When interstitial H in RbKNaBiTe3 (P213) is calculated with r²SCAN+rVV10, against HSE06's band edges, the defect's donor level, below the conduction-band bottom is 0.96 eV, the defect's acceptor level, above the valence-band top is 1.38 eV and the defect's deepest level, from the nearer band edge is 0.96 eV.

We ran DD-RSH-CAM with spin-orbit coupling on LiCa2ZnAsTe2 (R3m) and found that its calculated band gap is 1.71 eV.

When Ca2ZnMnO5 (Ima2) is calculated with SCAN, the net moment is 0.00 μB per atom.

We ran GGA-PBEsol on AlCu₂Mn Heusler alloy (Fm3̄m) and found that its energy of formation is -0.08 eV per atom.

We ran r²SCAN on GeNa₂O₂₄P₆Sb₂Sr (C2/m) and found that its volume is 12.6 Å³ per atom.

We ran r²SCAN on FeB-type lanthanum monosilicide and found that its net moment is 0.00 μB per atom.

We ran HSE06+D3 on ordered GaTe₀.₅Se₀.₅ (P6₃mc) and found that its net moment is 0.00 μB per atom.

We ran the study of a defect (r²SCAN, against HSE06's band edges) on interstitial H in Cu3Hg2Al3Te8 (P-4) and found that its defect's formation energy in mid-gap, under the growth that favours it is 1.70 eV.

We ran r²SCAN on C₅MoScW₂Zr (Pm) and found that its resistivity times mean free path is 19.1 10⁻¹⁶ Ω m², its resistivity times mean free path, along the best axis is 13.3 10⁻¹⁶ Ω m², its resistivity times mean free path, along the worst axis is 82.2 10⁻¹⁶ Ω m² and its spin polarisation of the current, negative for the minority spin is 0.00 %.

When substitutional vanadium on the Sc site in CaGaO₆ScSi (P2₁/c) is calculated with the study of a defect (r²SCAN, against HSE06's band edges), the defect's formation energy in mid-gap, under the growth that favours it is 0.18 eV.

When the (100) iridium monoboride surface (Cmcm) is calculated with the study of adsorption in HSE06 (starting from r²SCAN's structures), the adsorption energy of H by HSE06 is -0.41 eV, the adsorption energy of S by HSE06 is -0.31 eV and the adsorption energy of H less that of S by HSE06 is -0.10 eV.

We ran r²SCAN on Zr13N15 (C2/m) and found that its calculated band gap is 0.00 eV.

When the (105) Ac₃P₂S surface (Immm) is calculated with r²SCAN+rVV10, the work function is 2.36 eV.

When the (100) surface of B20 FeGe (P213) is calculated with r²SCAN, the surface energy is 1.17 J/m².

When Ba2CoUO6 (Fm-3m) is calculated with r²SCAN+U, the bulk modulus is 122 GPa.

We ran HSE on RbHTe2O6F2 (P1) and found that its calculated least direct gap is 4.61 eV and its calculated band gap with spin-orbit coupling is 4.41 eV.